cubic InN, (110) surface, 8.9 Å thick layer / revTPSS / ionization potential: 5.17 eV
GaBP2 [#156], (11-20) surface, 3.5 Å thick layer / HSE06@PBE / ionization potential: 6.03 eV